Computed values

FeCp2 adsorbed on α-cristobalite SiO2(101) with 4.9 single silanols per nm², not dissociated, surface concentration 0.61E14 cm-2 / r²SCAN+rVV10 / min. nonbonded d(Fe···H), Fe in adsorbate, H in surface: 3.02 Å / largest Fe-C bond length change, adsorbed minus free molecule: 0.013 Å